{"formula": "cobalt at the coincidence-lattice interface of molybdenum (110) with the (0001) face of β-phase Si3N4", "case": "one solute atom per 1.05 nm², matched at 15:2 surface cells, rotated by 19.5°, Si3N4 strained by 3.6% and 1.5%", "xc": "r2SCAN", "remark": "this method missed its lab check; an idealized interface, with no sites tried inside the Si3N4; the fracture surfaces are metastable; the parted face has a broken bond, near which the guest sits; includes a transfer of charge that parted faces wouldn't have", "Rice-Wang change in the work of separation per solute atom (negative if embrittling) (solute on the Si3N4 fracture surface) [eV]": -0.55, "change in the work of separation per area (solute on the Si3N4 fracture surface) [J/m²]": -0.08}
{"formula": "Br at the coincidence interface of Cu(111) with Ru(0001)", "case": "one solute atom per 0.72 nm², matched at 13:12 surface cells, rotated by 16.1°, Ru strained by -2.7% and -2.7%", "xc": "RPBE", "remark": "the same calculation in r2SCAN missed its lab check; an idealized interface, with no sites tried inside the Ru; the conductor would break within itself first", "Rice-Wang change in the work of separation per solute atom (negative if embrittling) (solute on the Ru fracture surface) [eV]": -3.67}